Simulation summary

We ran MACE-MPA-0 (machine-learned potential) on AlPbO3 [P-31m] (remark: without LO-TO splitting) and found that its highest Γ-point phonon frequency is 557 1/cm.
When monoclinic gallium orthotantalate [C2/m] is calculated with PBEsol, the static k value is 13.8.
We ran r2SCAN on trigonal In$_3$Al$_3$Sb$_2$As$_4$ [P3m1] and found that its m$_h$* (harmonic average over directions) is 0.174 m0.
We ran HSE06 on InAlMo2O8 [P-3m1] and found that its calculated band-gap energy is 4.09 eV.
We ran r2SCAN on tetragonal AgAu$_2$In [P4/mmm] and found that its V/N is 18.4 A^3/atom.
We ran LDA on tetragonal Hf$_2$SbAsBi$_2$ [P4mm] (remark: doubtful) and found that its DOS within ~0.4 eV of E$_F$ is 0.290 states/eV per atom.
When Co3IrGeSi3 [R3] is calculated with N12, the V/N is 11.7 A^3/atom.
We ran PBEsol on Mn4STe3 [R3m] (on the lattice of Zn4STe3) and found that its DOS within ~0.2 eV of E$_F$ is 0.743 states/eV per atom, its spin polarisation in the vicinity of the Fermi level is -31.38 % and its maximum site-projected spin moment is 4.166 Bohr magnetons.